Simulation summary

CuIn5 in P4/mmm, tetragonal, -1.5% biaxial strain parallel to (100) by DFT (PBEsol) -> near-Fermi-level density of states (DOS, window half-width ≈ 0.2 eV) 0.442 states/eV per atom, energy difference ΔE with respect to the unstrained lattice 1.974 meV/atom, half-trace of the in-plane stress tensor (compression negative) -0.873 GPa